First-principles data

[rev-vdW-DF2] TiF₄ adsorbed on a bare NiAl(110) slab, molecular adsorbate, areal density 1.08 nm⁻²: shortest Ti-Ni bond length between adsorbate and surface = 2.26 Å